First-principles data

formula; symmetry; system; theory; computed energy band gap [eV]
SrHOBr(0 1 0); C2/m; 10.6 Å thick film; DFT-HSE06; 5.4